First-principles data

Cs2NpBr4Cl2 [C2/m]
functional: r2SCAN+U
Np spin moment magnitude (with SOC): 2.75 μ_B